Calculations on SiAs2Te4 (R-3m) with HSE06+D3 yield a formation energy of 0.1 eV per atom.

Calculations on Ca3NiSn3 (C2/m) (wavelength: 633, thickness: 10) with r²SCAN yield a least plasma energy over polarisations of 2.03 eV, a ratio of the second-greatest to the greatest of the three principal plasma energies of 0.55, a reflectance at 633 nm of 47 %, a plasmonic quality −ε1/ε2 at 633 nm of 0.00, a lightness L* of 72 and a redness a* of 2.